DFT results

[DFT-r2SCAN] Ga3PdLa (I-4m2, no. 119): intensity reflection coefficient at 450 nm = 53 %, intensity reflection coefficient at 550 nm = 51 %, intensity reflection coefficient at 633 nm = 52 %, intensity reflection coefficient at 650 nm = 52 %
[DFT-r2SCAN] Cu2SrP4 (Fddd, no. 70): intensity reflection coefficient at 450 nm = 42 %, intensity reflection coefficient at 550 nm = 42 %, intensity reflection coefficient at 633 nm = 39 %, intensity reflection coefficient at 650 nm = 38 %
[DFT-r2SCAN] Ti5Nb2Mo5 (C2/m): intensity reflection coefficient at 450 nm = 55 %, intensity reflection coefficient at 550 nm = 56 %, intensity reflection coefficient at 633 nm = 60 %, intensity reflection coefficient at 650 nm = 61 %
[DFT-r2SCAN] ordered Hf0.3Zr0.7 (Immm, no. 71): intensity reflection coefficient at 450 nm = 54 %, intensity reflection coefficient at 550 nm = 56 %, intensity reflection coefficient at 633 nm = 58 %, intensity reflection coefficient at 650 nm = 58 %
[DFT-r2SCAN] Cu11Sr3 (Immm, no. 71): intensity reflection coefficient at 450 nm = 53 %, intensity reflection coefficient at 550 nm = 59 %, intensity reflection coefficient at 633 nm = 63 %, intensity reflection coefficient at 650 nm = 64 %
[DFT-r2SCAN] Mg2Pd3Cu (P4/mmm): intensity reflection coefficient at 450 nm = 57 %, intensity reflection coefficient at 550 nm = 61 %, intensity reflection coefficient at 633 nm = 65 %, intensity reflection coefficient at 650 nm = 66 %
[DFT-r2SCAN] Sn2NiMgLa (P4/nmm, no. 129): intensity reflection coefficient at 450 nm = 46 %, intensity reflection coefficient at 550 nm = 50 %, intensity reflection coefficient at 633 nm = 52 %, intensity reflection coefficient at 650 nm = 52 %
[DFT-r2SCAN] Sn3Pd2Sr3 (Cmcm, no. 63): intensity reflection coefficient at 450 nm = 46 %, intensity reflection coefficient at 550 nm = 49 %, intensity reflection coefficient at 633 nm = 49 %, intensity reflection coefficient at 650 nm = 49 %